## lead zirconate (#11)
HSE06 results
calculated energy band gap: 3.86 eV

## Ti2PdAg (#225), on the lattice of Sc2PdAg
optB86b-vdW results
density of states within about 0.2 eV of the Fermi energy: 1.525 states/eV per atom
mean Fermi velocity ⟨vF⟩: 2.129 10⁵ m/s
spin polarization P close to the Fermi level: 34.36 %
maximum local spin moment: 0.749 μ_B